Simulation summary

We ran r²SCAN on HfZrCoNi in Amm2 (-1% biaxial strain in the (001) plane) and found that its average DOS within approximately ±0.2 eV of the Fermi level is 0.766 states/eV per atom, its mean Fermi velocity ⟨v_F⟩ is 3.020 10⁵ m/s, its energy difference ΔE with respect to the unstrained lattice is 1.621 meV per atom and its average of the two in-plane principal stresses (tension taken as positive) is -1.746 GPa.
When trigonal Ti3S4Se2 in P3m1 (on the lattice of Hf3S4Se2) is calculated with HSE06+D3(BJ), the calculated direct gap E_g,dir is 0.711 eV.
We ran r²SCAN on RhPt2Al2 in P-3m1 and found that its crystal density is 12.09 g cm⁻³, its average nearest-neighbor distance is 2.513 Å, its length of lattice vector a is 4.106 Å, its unit-cell edge length c is 5.149 Å and its mean distance between the aluminum site and the 8 closest atoms is 2.535 Å.
We ran HISS on orthorhombic dinickel silicide (Ni2Si) in Pmmn and found that its average DOS within approximately ±0.2 eV of the Fermi level is 0.206 states/eV per atom.
When tetragonal ZnSrSi3 in I4mm is calculated with GGA-PBEsol, the average DOS within approximately ±0.2 eV of the Fermi level is 0.295 states/eV per atom, the ħω_p (directional average) is 6.460 eV, the ħω_p,ab is 7.710 eV, the ω_p ∥ c is 2.515 eV, the (ρλ)_avg over directions is 12.72 10⁻¹⁶ Ω m² and the bulk resistivity × MFP, basal plane is 9.180 10⁻¹⁶ Ω m².
When tetragonal ZnSr3 in P4/mmm is calculated with GGA-PBEsol, the average DOS within approximately ±0.4 eV of the Fermi level is 0.993 states/eV per atom.
We ran r²SCAN on tetragonal AlGa2P2N in I-4m2 and found that its formation energy is -0.44 eV atom⁻¹.
We ran GGA-PBEsol on RbKGaF5 in Pmmm (remark: without LO-TO splitting) and found that its ω_max(Γ) is 508 1/cm.
We ran DFT-LDA on orthorhombic GeS in Pnma (+4.5% shear strain between [010] and [100]) (remark: doubtful: it relaxed to a cell whose proportions differ from the given one's by over 8%) and found that its energy difference ΔE with respect to the unstrained lattice is 3.793 meV per atom and its stress in shear is 1.419 GPa.
We ran HSE on Zn6Se5O in P31m and found that its electron effective mass m* is 0.15 mₑ.
When monoclinic Ga2Au2Te3Se in C2 (-1.2% biaxial strain in the (001) plane) is calculated with GGA-PBEsol, the calculated band gap is 0.00 eV.
When tetragonal Ru2MnTa in P4/mmm is calculated with GGA-PBEsol, the C12 is 128.6 GPa, the C13 is 214.2 GPa, the C33 is 369.3 GPa, the C44 is 151.4 GPa, the maximum spin magnetic moment on a single atom is 3.320 Bohr magnetons and the Poisson's ratio (Voigt–Reuss–Hill average) is 0.297.